Simulation summary

[HSE06 ΔSCF on r²SCAN+rVV10 geometries] α-cristobalite SiO2(101) with 4.9 single silanols per nm², C atom (in C6H20HfN3O3Zr; bonded to 3 H and N; one of 6 alike) of the adsorbed product of the step Zr-O-H* + Hf(NMe2)4 → Zr-O-Hf(NMe2)3* + HNMe2 (earlier: ZrCl4 binds at O-H and loses Cl as HCl, then H2O replaces the grafted group's Cl with OH, releasing HCl (three times)), coverage 0.61 per nm² (remark: not checked against measurements; the product may have lower forms): C 1s core-level shift with respect to C bound to 3 H and N in gas-phase Hf(NMe2)4 = -0.24 eV